Computed values

Crystal & System & Method & Remark & Infrared intensity (per cell, field normal to the surface) [km/mol] \\
\hline
(101) surface of α-cristobalite SiO$_2$ with 4.9 Q³ silanols/nm² & band of the torsion of OH bonded to Si (the lower in wavenumber of 2 such; one mode per cell) at the reacting site after the step O-Ru(C5H5)(CO)2* + H2O → O-Ru(OH)(CO)2* + CpH (earlier: RuCpEt(CO)2 binds at O-H and loses Et as C2H6), 1.6 nm² supercell & r2SCAN+rVV10 & not checked against measurements; the product may have lower forms; less sure, as it couples to atoms that were held & 0.9 \\